First-principles data

Sn₄Ge₄SSe₇ (space group #6), neutral S-on-Se antisite defect (S_{Se}) (site 5 of 5), 32-atom cell
functional: HSE06
theoretical maximum gap around the Fermi energy: 1.072 eV
theoretical HOMO-LUMO gap: 1.072 eV

MgHg₃Te₄ (space group #31), neutral Te monovacancy (V_{Te}) (site 1 of 3), 32-atom cell
functional: evGW0@PBEsol
theoretical maximum gap around the Fermi energy: 1.045 eV
theoretical HOMO-LUMO gap: 1.045 eV